Computed values

saddle point for the gas-phase Ta(CH$_{3}$O)$_{5}$ + N$_{2}$H$_{4}$ → Ta(NH$_{2}$NH)(CH$_{3}$O)$_{4}$ + CH$_{3}$OH protonolysis reaction, on the singlet surface
functional: ωB97X-D3(BJ)
H-O distance (forming bond): 1.12 Å
forming-bond H-O Mayer BO: 0.59